Computed values

W5MoNb4Ta2 (space group Cm) by DFT-PBEsol -> theoretical band gap 0.00 eV
Ir4Pt5 (space group I4/mmm), (100) surface, 4.1 Å film by hybrid DFT (HSE06) -> theoretical band gap 0.00 eV
SnPd2Pt2 (space group C2/m), (001) facet, t_film = 13.3 Å by hybrid DFT (HSE06) -> theoretical band gap 0.00 eV
WCrB (space group Immm) by HISS -> theoretical band gap 0.00 eV
Ru2Cr (space group C2/m), (100) facet, t_film = 4.6 Å by HSEsol -> theoretical band gap 0.00 eV
ordered Hf1.5Zr0.5Co (space group Pmc2_1), (110) facet, t_film = 3.8 Å by hybrid DFT (HSE06) -> theoretical band gap 0.00 eV
TlNa2PO4 (space group I-42m), (100) facet, t_film = 14.1 Å by hybrid DFT (HSE06) -> theoretical band gap 3.39 eV
AlKSTe (space group I2_12_12_1) by DD-r2SCANH -> theoretical band gap 4.60 eV